Calculated properties

MgSe–InxGa1−xP (x = 0.6875) heterointerface, strained to InP (110) by HSE06 + SOC (remark: this method failed a lab check: barrier for electrons) -> barrier height for electrons going from MgSe to In0.6875Ga0.3125P -0.822 eV